DFT results

amorphous InGaZnO4 cooled from the melt at 3 K/ps, In atom (neighbours O at 2.05, 2.11, 2.17, 2.18 and 2.25 Å; nearest metal Zn at 3.09 Å; 4.02 Å from the defect) at interstitial H (charge 0; as H on metal; nearest metals In at 2.0 Å, Ga at 2.1 Å, Ga at 2.7 Å, Ga at 2.7 Å and In at 2.8 Å) by r2SCAN meta-GGA (remark: a learned potential made the glass; the structure isn't a minimum in HSE06; this form is never the stable one in HSE06) => net s spin on the atom (in its PAW sphere) -0.001 electrons, net p spin on the atom (in its PAW sphere) 0.000 electrons, net d spin on the atom (in its PAW sphere) 0.001 electrons